DFT results

## BaB2C8 in Cm
HSE06 results
theoretical bandgap: 0.64 eV

## CuBeAuSnTe$_4$ in I$\bar{4}$, temperature: 300
r²SCAN+rVV10 results
relative weight of four-phonon processes in the scattering of heat-conducting phonons at 300 K (r2SCAN Boltzmann transport): 24.3 %
thermal-conductivity-weighted median phonon mean free path at 300 K from r2SCAN BTE calculations: 58.2 nm

## Cs$_4$Hf$_3$O$_7$(O$_2$) in P$\bar{1}$
r²SCAN results
formation energy: -2.68 eV/atom

## orthorhombic perovskite calcium manganate
Boltzmann equation in r²SCAN+U results
relative contribution of phonon coherences to the lattice thermal conductivity at 300 K (BTE, r2SCAN+U): 8.00 %
average phonon linewidth-to-frequency ratio at 300 K from the Boltzmann transport equation with r2SCAN+U: 1.60 %